First-principles data

- YRhAu<sub>2</sub> [P4/mmm, #123], B<sub>i</sub><sup>×</sup>, supercell of 32 atoms: TM (remark: doubtful) mean density of states in a window of roughly ±0.4 eV centred on E<sub>F</sub> 0.356 states/eV per atom
- HfSc8Ge3N3 [Cm], far pair: r²SCAN+D3(BJ)-ATM mean density of states in a window of roughly ±0.4 eV centred on E<sub>F</sub> 0.584 states/eV per atom
- TiIr5 [Cmmm], (100) surface, 7.6 Å film: DFT (PBEsol) theoretical bandgap energy 0.00 eV
- BaSrW<sub>2</sub>O<sub>8</sub> [I-4m2, #119], (100) slab, 11.8-Å-thick slab: r²SCAN+rVV10 electron affinity (EA) 2.57 eV
- In<sub>3</sub>NP<sub>2</sub> [I-4m2, #119], Ga<sub>In</sub> (next to 2 N and 2 P), 1 in every 15 substituted: hybrid DFT (HSE06) theoretical largest gap near E<sub>F</sub> 0.352 eV, theoretical ε(lowest unoccupied) − ε(highest occupied) 0.352 eV
- AgHgF6 [P-1], neutral Hg vacancy, 32-atom cell: DFT (r2SCAN) mean density of states in a window of roughly ±0.4 eV centred on E<sub>F</sub> 0.196 states/eV per atom
- YI<sub>3</sub>, 2D form: HISS theoretical largest gap near E<sub>F</sub> 3.227 eV, theoretical ε(lowest unoccupied) − ε(highest occupied) 3.227 eV
- Ag2AsSe3 [Imm2], (010) surface, 18.0 Å film: DFT (PBEsol) E<sub>vac</sub> − E<sub>F</sub> 5.23 eV
- TiS [P63/mmc], B substituting for S, 1 in 18: DFT (PBEsol) mean density of states in a window of roughly ±0.4 eV centred on E<sub>F</sub> 0.592 states/eV per atom
- InGa<sub>2</sub>As<sub>2</sub>Sb [Cm, #8], (010) slab, 8.4-Å-thick slab: WC theoretical E<sub>g</sub>^dir 1.058 eV
- RhAgTe<sub>4</sub> [P2/m, #10], Sb<sub>Ag</sub>, 1 in every 4 substituted: hybrid DFT (HSE06) mean density of states in a window of roughly ±0.4 eV centred on E<sub>F</sub> 0.295 states/eV per atom
- Zn<sub>2</sub>In<sub>2</sub>S<sub>5</sub>, Vac<sub>Zn</sub><sup>×</sup> (site 1 of 2) in a sheet, supercell of 36 atoms: hybrid DFT (HSE06) (remark: doubtful) E<sub>vac</sub> − E<sub>F</sub> 6.14 eV